The 99 O atoms in amorphous In-Ga-Zn oxide (In:Ga:Zn = 2:1:1) (defect-free, quenched sample 2) was studied in HSE06 on r2SCAN geometries (remark: such values missed their lab check; a learned potential made the glass), where its mean absolute C_Q(¹⁷O) (all sites) equals 3.48 MHz, its average absolute nuclear quadrupole coupling constant (C_Q) of ¹⁷O for the 42 sites with 3-fold metal coordination equals 4.74 MHz and its average absolute nuclear quadrupole coupling constant (C_Q) of ¹⁷O for the 57 sites with 4-fold metal coordination equals 2.54 MHz.